Calculated properties

Au substituting for Pt (next to 4 Pd and 8 Pt) in MoPt6Pd in P4/mmm (1 in 24) was studied in r²SCAN, where its lattice constant a equals 3.936 angstrom, its c-axis lattice parameter equals 7.872 angstrom, its average bond length at the dopant site (12 nearest neighbors) equals 2.829 angstrom and its relative change in mean atomic volume equals 0.483 %.